InAlS3 (space group P61)
functional: r2SCAN+rVV10
splitting between the lowest and next conduction bands at the conduction band minimum: 0.37 eV
closest approach in energy of the top valence band to the next lower band around the VBM: 0.00 eV
effective hole mass m<sub>h</sub>* along the direction of smallest mass: 1.32 m0
highest hole effective mass in any crystal direction: 6.52 m0
splitting between the spin-up and spin-down valence band maxima: 0.00 eV
splitting between the top two valence bands at the VBM: 0.05 eV

orthorhombic BiGaO<sub>3</sub> (space group Pcca, No. 54)
functional: r2SCAN+rVV10
splitting between the lowest and next conduction bands at the conduction band minimum: 1.86 eV
closest approach in energy of the top valence band to the next lower band around the VBM: 0.09 eV
effective hole mass m<sub>h</sub>* along the direction of smallest mass: 1.32 m0
highest hole effective mass in any crystal direction: 1.90 m0
splitting between the spin-up and spin-down valence band maxima: 0.00 eV
splitting between the top two valence bands at the VBM: 0.55 eV

BiScS3 (space group Pnma)
functional: r2SCAN+rVV10
splitting between the lowest and next conduction bands at the conduction band minimum: 0.48 eV
closest approach in energy of the top valence band to the next lower band around the VBM: 0.00 eV
effective hole mass m<sub>h</sub>* along the direction of smallest mass: 0.93 m0
highest hole effective mass in any crystal direction: 2.16 m0
splitting between the spin-up and spin-down valence band maxima: 0.00 eV
splitting between the top two valence bands at the VBM: 0.19 eV

RbK2ScV2O8 (space group No. 164)
functional: r2SCAN+rVV10
splitting between the lowest and next conduction bands at the conduction band minimum: 0.00 eV
closest approach in energy of the top valence band to the next lower band around the VBM: 0.00 eV
effective hole mass m<sub>h</sub>* along the direction of smallest mass: 2.90 m0
highest hole effective mass in any crystal direction: 2.97 m0
splitting between the spin-up and spin-down valence band maxima: 0.00 eV
splitting between the top two valence bands at the VBM: 0.31 eV

tetragonal Ca<sub>3</sub>Al<sub>2</sub>O<sub>6</sub> (space group I4/mmm, No. 139)
functional: r2SCAN+rVV10
splitting between the lowest and next conduction bands at the conduction band minimum: 1.24 eV
closest approach in energy of the top valence band to the next lower band around the VBM: 0.17 eV
effective hole mass m<sub>h</sub>* along the direction of smallest mass: 0.71 m0
splitting between the spin-up and spin-down valence band maxima: 0.00 eV
splitting between the top two valence bands at the VBM: 0.20 eV

zinc-blende ZnS (space group F-43m)
functional: r2SCAN
splitting between the lowest and next conduction bands at the conduction band minimum: 4.16 eV
closest approach in energy of the top valence band to the next lower band around the VBM: 0.00 eV
effective hole mass m<sub>h</sub>* along the direction of smallest mass: 0.76 m0
highest hole effective mass in any crystal direction: 0.76 m0
splitting between the spin-up and spin-down valence band maxima: 0.00 eV
splitting between the top two valence bands at the VBM: 0.00 eV
lab value: hole mass 0.59 m_e (zincblende, 300 K)

GaCrTeO6 (space group P42nm)
functional: r2SCAN+rVV10
splitting between the lowest and next conduction bands at the conduction band minimum: 0.92 eV
closest approach in energy of the top valence band to the next lower band around the VBM: 0.16 eV
effective hole mass m<sub>h</sub>* along the direction of smallest mass: 3.89 m0
splitting between the spin-up and spin-down valence band maxima: 0.00 eV
splitting between the top two valence bands at the VBM: 0.60 eV

tetragonal BaWO<sub>4</sub>
functional: r2SCAN+rVV10
splitting between the lowest and next conduction bands at the conduction band minimum: 0.00 eV
closest approach in energy of the top valence band to the next lower band around the VBM: 0.00 eV
effective hole mass m<sub>h</sub>* along the direction of smallest mass: 3.39 m0
highest hole effective mass in any crystal direction: 9.06 m0
splitting between the spin-up and spin-down valence band maxima: 0.00 eV
splitting between the top two valence bands at the VBM: 0.00 eV